Ta(NH₂)(HI)I₃* on the N-terminated ε-TaN(101̄1) surface by rev-vdW-DF2 (remark: some starts fell apart, so it may be short-lived) -> shortest interfacial Ta–N bond, adsorbate Ta to surface N 1.95 Å, shortest bond between an Ta atom of the adsorbate and an Ta atom of the surface 2.96 Å, shortest interfacial I–Ta bond, adsorbate I to surface Ta 2.87 Å, shortest interfacial N–Ta bond, adsorbate N to surface Ta 2.21 Å, longest Ta–I bond in the adsorbed species 3.06 Å, I-H bond length of the adsorbed species 1.66 Å